With RPBE, we obtain for Cu grain boundary diffusion along the Σ9 (221)[11̄0] symmetric tilt boundary in fcc Rh (remark: the same calculation in r2SCAN missed its lab check) a relative stability of substitutional Cu (energy above the lowest-energy Cu state there) of 0.00 eV, a substitutional copper–rhodium vacancy pair energy relative to the most stable copper state there of 1.13 eV and a relative energy of the Cu interstitial or interstitialcy, referenced to the most stable Cu state there of 0.97 eV.